Simulation summary

Experimentally, MgH2 (P42/mnm) has a density of 1.45 g/cm³ and a cohesive energy of 658.3 kJ/mol, or 2.274 eV per atom (enthalpy of atomisation at 298 K).
Task: estimate the r²SCAN result for MgH2 (P-3m1, no. 164).
Answer: density 1.21 g/cm³, energy above competing phases 71 meV/atom and cohesive energy 2.32 eV/atom

Experimentally, NH4Br (solid, Pm-3m) has a density of 2.4 g/cm³ (298 K).
Q: What does r2SCAN+rVV10 give for γ-NH4Br (P4/nmm)?
A: The density is 2.52 g/cm³, the energy above competing phases is -97 meV/atom and the cohesive energy is 3.20 eV/atom.

As measured, InS (orthorhombic, Pnnm) has a density of 5.2 g/cm³ (298 K).
Task: estimate the r2SCAN+rVV10 result for InS (I4/mmm, no. 139).
Answer: density 5.54 g/cm³, energy above competing phases 23 meV/atom and cohesive energy 3.54 eV/atom

As measured, MnO2 (P42/mnm) has a density of 5.08 g/cm³ (pyrolusite).
Task: estimate the r2SCAN+U result for β-MnO2 (P4_2/mnm, no. 136).
Answer: density 5.21 g/cm³

Task: estimate the PBEsol result for BaTi2Se4 (P2/m, no. 10).
Answer: density 5.24 g/cm³ and states at Fermi level 0.74 per eV per atom

Q: What does r²SCAN give for Li4FeO5 (I4/m, no. 87)?
A: The density is 3.32 g/cm³, the energy above competing phases is 122 meV/atom, the cohesive energy is 4.21 eV/atom and the states at Fermi level is 0.23 per eV per atom.

Experiment gives Pd3Te2 (Rh3Te2 type, Cmcm) a density of 9.87 g/cm³ (X-ray density, X-ray diffraction).
Q: What does r2SCAN+rVV10 give for Pd3Te2 (R32)?
A: The density is 9.02 g/cm³, the energy above competing phases is -54 meV/atom, the cohesive energy is 4.06 eV/atom and the states at Fermi level is 0.33 per eV per atom.

Task: estimate the r²SCAN result for BaZnTiO4 (P1, no. 1).
Answer: density 4.60 g/cm³, energy above competing phases 64 meV/atom and cohesive energy 5.63 eV/atom

In experiments on Pd3Pb (zvyagintsevite, Pm-3m), the density is 13.32 g/cm³.
Task: estimate the r²SCAN result for Pd3Pb (I4/mmm, no. 139).
Answer: density 13.00 g/cm³, energy above competing phases 37 meV/atom, cohesive energy 4.06 eV/atom and states at Fermi level 0.34 per eV per atom

Task: estimate the r2SCAN+rVV10 result for LiTaN2 (P-6m2, no. 187).
Answer: density 8.13 g/cm³, energy above competing phases 267 meV/atom, cohesive energy 5.94 eV/atom and states at Fermi level 0.16 per eV per atom

Task: estimate the r²SCAN result for Y2Zr3O9 (P1).
Answer: density 5.66 g/cm³ and cohesive energy 7.45 eV/atom

Task: estimate the r²SCAN result for YOs3B2 (P6/mmm, no. 191).
Answer: density 14.16 g/cm³, energy above competing phases 81 meV/atom, cohesive energy 7.18 eV/atom and states at Fermi level 0.47 per eV per atom

Task: estimate the r²SCAN result for AgAlGe (Ama2, no. 40).
Answer: density 6.51 g/cm³, energy above competing phases 298 meV/atom, cohesive energy 3.18 eV/atom and states at Fermi level 0.37 per eV per atom

Q: What does r²SCAN give for BaLa2PtO5 (P4/mbm, no. 127)?
A: The density is 8.08 g/cm³, the energy above competing phases is -41 meV/atom and the cohesive energy is 6.21 eV/atom.

Task: estimate the r²SCAN result for Ir2PtBe (P4mm, no. 99).
Answer: density 19.09 g/cm³, energy above competing phases 150 meV/atom, cohesive energy 6.19 eV/atom and states at Fermi level 0.94 per eV per atom

Q: What does r²SCAN give for Li2ThO3 (C2/c, no. 15)?
A: The density is 5.72 g/cm³ and the cohesive energy is 5.84 eV/atom.